| Compound | Space group | Theory | Remark | Result |
|---|---|---|---|---|
| Rb2NbBr2I4 | C2/m | PET-MAD-S 1.6 (machine-learned potential) | without LO-TO splitting | highest zone-center phonon frequency 239 cm⁻¹ |
| FeIr₂Al₄ | P4/mmm | DFT (r2SCAN) | - | lattice constant a 5.836 Å; lattice constant c 5.848 Å; density 9.141 g/cm³; mean distance to the nearest neighbour 2.503 Å; mean distance from Fe to its 8 nearest neighbours 2.483 Å |